First-principles data

| crystal | symmetry | case | theory | result |
|---|---|---|---|---|
| cubic Pd3Al | Pm-3m, No. 221 | constrained to the Pd3Sn lattice | PBEsol+DMFT | largest lasting moment of a d shell in the paramagnet 0.045 μB; largest instantaneous moment of a d shell 0.692 μB; mass enhancement of the quasiparticles 1.081 |
| monoclinic Mn3AsCl2Br | Pm, No. 6 | - | PBEsol | net magnetic moment 2.05 μB/atom |